Simulation summary

crystal, case, theory, remark, ⁷¹Ga quadrupole coupling constant (C_Q) [MHz]
non-crystalline InGaZnO₄ formed by cooling at 3 kelvin per picosecond, "Ga atom (bonded to 4 O; 2.43 Å from the defect) at interstitial H (charge -1; as a hydroxyl; nearest metals Ga at 2.4 Å, Ga at 2.4 Å, In at 2.6 Å, In at 2.7 Å and In at 2.9 Å)", LAK on r2SCAN geometries, "such values missed their lab check; a learned potential made the glass; metals trap two of the electrons, and in HSE06 such forms are almost never as stable as charge +1", 7.5